Calculated properties

Q: What does PBEsol+DMFT give for neutral Pd_V (next to 8 Pd and 4 V) in orthorhombic V₃Pd₅ (space group No. 65) (32 atoms per supercell) (remark: doubtful: the result may owe much to the strain of another method's geometry)?
A: The largest lasting moment of a d shell in the paramagnet is 1.538 μB and the largest instantaneous moment of a d shell is 2.409 μB.

Task: estimate the HSE06 result for a (110)-oriented surface of orthorhombic Fe₅Pt₂PdNi₂ (space group No. 47) (d_slab = 8.5 Å) (remark: doubtful: the cells may be in different spin or electronic states, so their differences needn't come from the stated change).
Answer: net moment 1.87 μB/atom